Calculations on TaNb2VO8 (P-1) with PBE yield a volume of 11.7 Å^3/atom.
With PBEsol, we obtain for the (010) facet of scandium sesquisulfide (Sc2S3) (C2/m) (16.4 Å thick film) an E_vac − E_CBM of 4.41 eV.
Calculations on a vanadium-for-Mo substitution in a sheet of ordered W0.5Mo0.5STe (doped with 25% vanadium, biaxially strained in-plane by +2.4%) with PBEsol yield an E_vac − EF of 5.13 eV.
Calculations on the ordered Ba0.2Sr0.8O (010) surface (Immm) (7.8 Å thick film) with PBEsol yield a mean distance to the closest neighbouring atom of 2.529 angstrom, a separation of the film's two opposite outermost atomic planes of 5.370 angstrom and a smallest interatomic separation of 2.480 angstrom.
With PBE, we obtain for a sheet of BrCuTe2 an E_vac − E_CBM of 4.27 eV.
Calculations on a neutral Cl vacancy in a sheet of CdCl2 (under +0.8% of biaxial strain in its plane, 36-atom cell, Cl-rich) with PBE+D4 (remark: doubtful: it includes the strain energy of another functional's geometry) yield a formation energy E_f of 3.55 eV.
Calculations on the O4SnTi (100) surface (I-4m2) (5.7 Å thick film) with HSE03 yield an E_vac − E_CBM of 3.70 eV.
Calculations on CoCuFe4O8 (F-43m) with MACE-MPA-0 (machine-learned potential) yield a shear sound speed (polycrystalline) of 3.416 km/s and an elastic Debye temperature θD of 509.4 K.
With PET-OMat-S (machine-learned potential), we obtain for ordered GaSb0.75As0.25 (P-43m) a bulk modulus of 47 GPa.
With r²SCAN+D3(BJ), we obtain for a neutral Br vacancy defect (Vac(Br)) in antimonyl bromide (SbOBr) (P4/nmm) (24-atom simulation cell) (remark: doubtful: the moment doesn't fit the electron count, so bands are partly filled on this k-mesh) a net spin magnetisation per cell of 0.630 μB and a maximum spin magnetic moment on a single atom of 0.039 μB.
Calculations on CoNiSi4 (R-3m) with PBE yield a N(E) within ~0.4 eV of EF of 0.179 states/eV per atom.
Calculations on a neutral O vacancy (3-fold site) in monoclinic HfO2 (P21/c) (24-atom cell) with PBE0 yield a calculated widest DOS gap near the Fermi level EF of 3.471 eV and a calculated occupied-unoccupied gap of 2.651 eV. Measurements on undoped HfO2 (monoclinic, P21/c) find a band gap of 5.7 eV.
Calculations on a sheet of AlB2N3 with PBEsol yield a mean distance to the closest neighbouring atom of 1.516 angstrom, a vertical distance between the top and bottom atoms of 0.000 angstrom, a cell parameter a of 4.686 angstrom, a B–neighbour distance averaged over the 3 closest atoms of 1.462 angstrom and an Al–neighbour distance averaged over the 3 closest atoms of 1.789 angstrom.
Calculations on the ullmannite nickel antimonide sulfide (001) surface (5.9 Å thick film) with PBEsol yield a N(E) within ~0.2 eV of EF of 0.616 states/eV per atom.
Calculations on neutral Co on the Fe site (Co(Fe)) in LiMgPdSn-type CoFeSiV (32-atom simulation cell, with respect to the elemental phases) with PET-OMat-S (machine-learned potential) yield a formation energy E_f of 0.08 eV.
With PBEsol, we obtain for the rutile germanium oxide (001) surface (4.3 Å thick film) an E_vac − E_CBM of 6.34 eV.
Calculations on a N-for-O substitution (N(O)) in anhydrous sodium sulfate-V (1-in-16 replacement) with PW91 (remark: doubtful: it includes the strain energy of another functional's geometry) yield a substitution energy of 5.02 eV.
With r²SCAN, we obtain for a sheet of BrCoS (Pmmn) (2 layers thick) an E_vac − E_CBM of 5.80 eV.
Calculations on the (100) surface of γ-P3N5 (Imm2) (6.5 Å film) with PET-OMat-S (machine-learned potential) yield a surface energy of 3.13 J/m^2.
With PBE+D3(BJ), we obtain for a Ti-for-Sb substitution (Ti(Sb)) (site 1 of 3) in BiSb3Se3Te3 (Cm) (1-in-9 replacement) a cell parameter a of 7.209 angstrom, a lattice parameter b of 4.167 angstrom, a cell length c of 19.39 angstrom, a ⟨dNN⟩ (dopant site, 6-fold coordination) of 2.737 angstrom and a ΔV/V (per-atom volumes) of -1.336 %.
With PBEsol, we obtain for CdCu2 (I41/amd) a volume of 14.2 Å^3/atom.
With MACE-MPA-0 (machine-learned potential), we obtain for the (100) surface of Pd3Cu (I4/mmm) (5.7 Å film) a surface energy of 1.52 J/m^2.
With r²SCAN, we obtain for InBP2 (P3m1) a cell parameter a of 3.644 angstrom, a cell length c of 6.309 angstrom, a D_calc of 4.294 g cm⁻³, a mean distance to the closest neighbouring atom of 2.133 angstrom and a smallest interatomic separation of 1.953 angstrom.
Calculations on a neutral Sc vacancy defect (Vac(Sc)) in O7Sc2Sn2 (Fd-3m) (44-atom simulation cell, with respect to the elemental phases) with PBEsol yield a formation energy E_f of 13.07 eV.